Simulation summary

Al3CoMg2 (#194) by PBEsol (remark: without LO-TO splitting) → maximum zone-center phonon frequency (no LO-TO splitting) 477 cm-1
Sn3GeSi6 (#160) by GFN1-xTB (tight binding) (remark: without LO-TO splitting) → maximum zone-center phonon frequency (no LO-TO splitting) 451 cm-1
Pt3HfB (#221), on the lattice of HfRh3B by r2SCAN (remark: doubtful; without LO-TO splitting) → maximum zone-center phonon frequency (no LO-TO splitting) 617 cm-1
AgTlSe2 (R-3m) by PBEsol (remark: without LO-TO splitting) → maximum zone-center phonon frequency (no LO-TO splitting) 136 cm-1